Task: estimate the PBE0-D3(BJ)//ωB97X-D3(BJ) result for the process H2SO4(g) + e⁻ → HOSO3(g) + H⁺(g) + 2e⁻ (parent molecule: sulfuric acid) (remark: not checked against measurements).
Answer: 0 K thermochemical threshold energy 18.05 eV

Q: What does PBE0-D3(BJ)//ωB97X-D3(BJ) give for the gas-phase ion-pair formation e⁻ + Ga(SiMe3)Cl2 → GaCl2⁻ + SiMe3⁺ + e⁻ (remark: not checked against measurements)?
A: The 0 K thermochemical threshold energy is 6.32 eV.